Computed values

Within r²SCAN, Cs1 Na1 O3 Sn2 (space group C2) is found to have a density of 4.268 g/cm³, a mean distance to the nearest neighbour of 2.208 Å, a lattice constant a of 12.70 Å, a lattice constant b of 8.464 Å, a lattice constant c of 8.889 Å and a β of the conventional cell of 134.1 °.
In experiments on Cd1 O1 (Fm-3m), the density is 8.15 g/cm³ (293 K, crystalline). Within GGA-PBEsol, Cd1 O1 (space group F-43m) is found to have a density of 6.555 g/cm³, a mean distance to the nearest neighbour of 2.194 Å, a lattice constant a of 5.067 Å and a mean distance from the Cd site to its 4 nearest neighbours of 2.194 Å.
Ge3 Pt1 S4 Se2 Te2 (space group P1) was studied in rVV10, where its density equals 5.719 g/cm³, its mean distance to the nearest neighbour equals 2.528 Å, its lattice constant a equals 6.390 Å, its lattice constant b equals 6.909 Å, its lattice constant c equals 7.377 Å and its mean distance from the Ge site to its 6 nearest neighbours equals 2.608 Å.
As measured, Na2 O1 (Fm-3m) has a density of 2.395 g/cm³. Within r²SCAN+rVV10, Na2 O1 (space group P-3m1) is found to have a density of 2.004 g/cm³, a mean distance to the nearest neighbour of 2.276 Å, a lattice constant a of 3.634 Å, a lattice constant c of 4.490 Å and a mean distance from the Na site to its 3 nearest neighbours of 2.276 Å.